Simulation summary

Formula	Space group	Case	Theory	Remark	Result	experimental value
anhydrite (CaSO4)	Cmcm	+0.8% uniaxial strain along [100]	DFT-PBEsol	-	lowest zone-center optical phonon frequency (negative if imaginary) 59.07 1/cm; directionally averaged lattice thermal conductivity κL at room temperature 4.753 W/(m·K); mean phonon thermal conductivity κph at room temperature, excluding phonon-isotope scattering 4.795 W/(m·K)	unstrained CaSO4 (anhydrite, Cmcm): thermal conductivity = 4.8 W/(m K) (approximate value for the rock-forming mineral)
monoclinic Sn2Cu2Ba	#12	-	DFT (r2SCAN)	-	lowest zone-center optical phonon frequency (negative if imaginary) 77.59 1/cm	-
B1 yttrium(III) nitride	-	strained +3.6% in shear between [001] and [110]	rVV10	-	lowest zone-center optical phonon frequency (negative if imaginary) 174.8 1/cm	-
tetragonal Ga3Sc2La	#123	+0.8% equibiaxial strain in (001)	PET-OMAD-S (machine-learned potential)	-	lowest zone-center optical phonon frequency (negative if imaginary) 78.99 1/cm	-
Sr4La2AlInO2	I4/mmm	-	hybrid DFT (HSE06)	-	lowest zone-center optical phonon frequency (negative if imaginary) -35.00 1/cm	-
monoclinic Lu2YF3Br6	#12	-	r2SCAN+D3(BJ)	-	lowest zone-center optical phonon frequency (negative if imaginary) 41.35 1/cm	-
rhombohedral MgGa2Se4 (magnesium gallium selenide)	#166	-	HSE06+D3	-	lowest zone-center optical phonon frequency (negative if imaginary) 33.34 1/cm	-
Cd4Zn2Se2Te3S	P1	-1% biaxial strain in the (100) plane	DFT (r2SCAN)	-	lowest zone-center optical phonon frequency (negative if imaginary) 34.96 1/cm	-
orthorhombic SnSi2Ge3	#44	-	PET-OMAD-S (machine-learned potential)	-	lowest zone-center optical phonon frequency (negative if imaginary) 60.71 1/cm; directionally averaged lattice thermal conductivity κL at room temperature 20.20 W/(m·K); mean phonon thermal conductivity κph at room temperature, excluding phonon-isotope scattering 22.65 W/(m·K)	-
In3Ga2P3Sb2	R3m	+3% uniaxial strain along [1-100], other dimensions held	DFT-PBEsol	-	lowest zone-center optical phonon frequency (negative if imaginary) 26.40 1/cm	-
tetragonal Ga4NP2As	#121	-	DFT (r2SCAN)	-	lowest zone-center optical phonon frequency (negative if imaginary) 108.3 1/cm	-
orthorhombic ordered In0.4Ga0.4Al0.2As	#44	in the unit cell of In2Ga2AlSb5	PET-OMAD-S (machine-learned potential)	-	lowest zone-center optical phonon frequency (negative if imaginary) 50.83 1/cm	-
tetragonal AlZn2AgS4	#121	-	DFT (r2SCAN)	-	lowest zone-center optical phonon frequency (negative if imaginary) 58.34 1/cm; average electronic part of the relative permittivity 5.407; mean long-wavelength refractive index 2.325; birefringence (ne − no) -0.031	-
orthorhombic Pt4CrV	#47	+1.5% [010] uniaxial strain	DFT (r2SCAN)	doubtful	lowest zone-center optical phonon frequency (negative if imaginary) 61.18 1/cm	-
tetragonal ordered Ga0.2Al0.8As0.8P0.2	#119	-	DFT-PBEsol	-	lowest zone-center optical phonon frequency (negative if imaginary) 65.93 1/cm; average electronic part of the relative permittivity 9.955; directionally averaged lattice thermal conductivity κL at room temperature 29.61 W/(m·K); κph(300 K) perpendicular to the c axis 34.70 W/(m·K); mean phonon thermal conductivity κph at room temperature, excluding phonon-isotope scattering 29.78 W/(m·K); mean long-wavelength refractive index 3.155	-
orthorhombic ZnZr2N	#63	-	DFT (r2SCAN)	-	lowest zone-center optical phonon frequency (negative if imaginary) 108.3 1/cm	-